Computed values

We ran HSE06 on monoclinic Ag3 P1 S2 Te2 [Pc] and found that its computed smallest direct gap is 1.767 eV.